DFT (PBEsol) run on Ru4Zn2GaGe (space group P4/mmm) (remark: without LO-TO splitting) finished: top optical phonon = 268 cm-1
HSE06 hybrid DFT run on Cd3 Se2 Te4 Zn3 (space group P3m1) finished: volume = 30.1 Å³/atom
HSE06 hybrid DFT run on Ni2Ag3 (space group R-3m) finished: density of states within about 0.2 eV of the Fermi level = 0.232 states/eV per atom, spin polarisation near the Fermi level = -3.94 %
DFT (PBEsol) run on Al2 C2 Ti3 V1 (space group P3m1) (remark: doubtful: the average over energy may be far from the value at the Fermi level itself, and can even change the other way) finished: density of states within about 0.2 eV of the Fermi level = 0.425 states/eV per atom
DFT-LDA run on beta-Ga₂Se₃ (space group Cc), +1.6% (001) biaxial strain, out-of-plane dimension fixed finished: calculated band gap = 0.90 eV; vs lab value: unstrained Ga2Se3 (β, Cc): band gap = 1.96 eV (300 K, indirect, electroabsorption)
DFT (PBEsol) run on Al1 In1 Te2 (space group Pnma) finished: shear modulus (Hill average) = 11.77 GPa, Young's modulus (Hill average) = 29.52 GPa, Poisson's ratio (Hill average) = 0.254, longitudinal speed of sound in a polycrystal = 2.564 km/s, transverse speed of sound in a polycrystal = 1.472 km/s, elastic Debye temperature = 156.1 K
PET-OMAD-S (machine-learned potential) run on Au1 Ca1 Sb1 (space group P6₃mc) finished: bulk modulus = 61 GPa
HSE06 hybrid DFT run on Bi2 O7 Sr2 (space group Imma), +0.5% equibiaxial strain in (010) finished: calculated band gap = 1.79 eV